Calculated properties

[r2SCAN+rVV10] Sb(0001) on HfN(110) (rock salt structure): work of separation W_sep = 1.58 J m-2, interfacial work of adhesion (bounded above by 2γ of the metal) = 0.60 J m-2, wetting angle = 0 deg, interfacial spacing d = 2.53 Å
[HSE06 + SOC] junction between SiGe (34.375% Ge) and SiGe (81.25% Ge), coherently strained to (110)-oriented Si0.46875Ge0.53125: conduction band lineup (Si0.1875Ge0.8125 measured from Si0.65625Ge0.34375) = 0.226 eV, valence band lineup (Si0.65625Ge0.34375 measured from Si0.1875Ge0.8125) = -0.424 eV, calculated band gap Eg of Si0.65625Ge0.34375 = 0.994 eV, calculated band gap Eg of Si0.1875Ge0.8125 = 0.796 eV
[DFT-r2SCAN] Si0.8Ca0.2O1.8/4H-SiC stack (remark: a learned potential made the glass): density of the dielectric = 2.312 g/cm3, high-frequency dielectric constant of the insulator = 2.234
[HSE06 + SOC] In0.125Ga0.875N/Al0.125Ga0.875N on GaN(0001) (remark: this method failed a lab check: barrier for holes): valence band lineup (In0.125Ga0.875N measured from Al0.125Ga0.875N) = 0.242 eV
[DFT-r2SCAN] B in place of Al or Ga at the interface of Al0.25Ga0.75N on GaN(0001), 2.85×10¹⁴ per cm²: relative energy (Ga site in bulk-like GaN vs. main interface site) = 0.07 eV, impurity energy on the gallium sublattice in the fifth atomic plane of GaN, referenced to the principal interfacial site = 0.07 eV, relative energy ΔE at the substitutional Ga site in the third atomic layer of GaN (main interface site taken as zero) = 0.06 eV, impurity energy on the Ga sublattice in the first atomic plane of GaN, referenced to the principal interfacial site = 0.01 eV, energy difference ΔE (Al site in the 2nd Al0.25Ga0.75N atomic plane minus main interfacial site) = 0.00 eV, relative energy (Al site in bulk-like Al0.25Ga0.75N vs. main interface site) = -0.05 eV
[r2SCAN+rVV10] rutile-type RuO2(100) with a MgCu2-type NdPt2(110) overlayer: work of separation W_sep = 3.09 J m-2, minimum interfacial distance = 2.09 Å, contact potential difference Φ(NdPt2) − Φ(RuO2) = -2.81 eV
[r2SCAN+rVV10] tetragonal InGaP2(100) [zincblende (110)] on cubic CdS(110) (remark: not checked against measurements): valence band lineup (InGaP2 measured from CdS) = 0.86 eV, conduction band lineup (InGaP2 measured from CdS) = 0.72 eV
[r2SCAN+rVV10] tetragonal ZnSnP2(110) with a B3 BeTe(110) overlayer: ideal work of separation = 1.53 J m-2, minimum distance across the interface = 2.12 Å, potential energy step across the interfacial dipole layer = -0.12 eV
[r2SCAN with HSE06 band edges] TaPt3 on CdTe(001) (remark: this method failed its lab check): Schottky barrier Φn = 0.78 eV, Schottky barrier Φp = 0.46 eV
[r2SCAN+rVV10] Cm InGa3N4(010) [wurtzite (11-20)] on Pca21 CoAsS(010): work of separation W_sep = 2.02 J m-2, minimum interfacial distance = 2.08 Å, dipole potential step across the interface = -0.33 eV
[HSE06 with r2SCAN's spin-orbit shift] 1L-MoTeSe/1L-WSeTe: calculated band gap Eg of WSeTe = 1.493 eV, calculated band gap Eg of MoTeSe = 1.592 eV
[r2SCAN+rVV10 with HSE06 band edges] interface between Pd(111) and BeAl2O4(100): Schottky barrier Φn = 5.83 eV
[HSE06 + SOC] junction between GaN and AlGaN (12.5% Al), coherently strained to (0001)-oriented Al0.3125Ga0.6875N (remark: this method failed a lab check: barrier for holes): valence band lineup (GaN measured from Al0.125Ga0.875N) = 0.108 eV
[DFT-HSE06] Zr in place of Ni at the interface of NiSi(010) on Si(001), 1.69×10¹⁴ per cm² (remark: another sort of site lies lower; a nearly equal site gives another shift; this method puts another site lower; a lone dopant may differ; an idealized interface; the same calculation in r2SCAN failed its lab check): energy difference ΔE (Ni site in the 2nd NiSi atomic plane minus main interfacial site) = -0.19 eV, relative energy ΔE at the substitutional Ni site in the third atomic layer of NiSi (main interface site taken as zero) = 0.00 eV, relative energy ΔE at the substitutional Si site in the third atomic layer of NiSi (main interface site taken as zero) = -0.56 eV, relative energy (Ni site in bulk-like NiSi vs. main interface site) = 1.51 eV
[r2SCAN+rVV10 with HSE06 band edges] Pnnm OsSb2(101) on Cmc21 Ag2GeS3(100): valence band lineup (OsSb2 measured from Ag2GeS3) = 1.05 eV, conduction band lineup (OsSb2 measured from Ag2GeS3) = 0.31 eV
[r2SCAN+rVV10] orthorhombic perovskite BaTiO3(010) with an orthorhombic Tl2BeF4(001) overlayer: work of separation W_sep = 0.75 J m-2, minimum interfacial distance = 2.17 Å, dipole potential step across the interface = -0.37 eV
[r2SCAN+rVV10] orthorhombic LaScO3(001) with a cubic BeS(110) overlayer: work of separation W_sep = 2.15 J m-2, minimum interfacial distance = 1.57 Å, dipole potential step across the interface = 2.41 eV
[r2SCAN+rVV10 with HSE06 band edges] cubic BeS(110) with a tetragonal NbP(101) overlayer (remark: this method failed a lab check: a barrier's change between two metals on one substrate): Schottky barrier Φn = 1.19 eV, Schottky barrier Φp = 2.89 eV
[r2SCAN+rVV10] CaF2-type NiSi2(110) with a rhombohedral LiTaO3(11-20) overlayer (remark: this method missed its lab check): film material's bulk k-value (static, out-of-plane) = 37.6, bulk ε∞ of the film material along the surface normal = 4.67
[r2SCAN+rVV10 with HSE06 band edges] rhombohedral CuAlO2(01-12) on cubic VFeSb(100): valence band lineup (CuAlO2 measured from VFeSb) = -1.51 eV, conduction band lineup (CuAlO2 measured from VFeSb) = 0.54 eV
[DFT-r2SCAN] Si(110) contacted by Hf2Au: interfacial energy = 0.58 J m-2
[r2SCAN+rVV10 with HSE06 band edges] interface between Sb(0001) and NaF(001): Schottky barrier Φn = 4.59 eV
[r2SCAN+rVV10] Mo(110) on ThO2(111) (fluorite structure): interfacial spacing d = 1.71 Å
[DFT-r2SCAN] ZnS(001) contacted by Nb3Ge: interfacial energy = 0.45 J m-2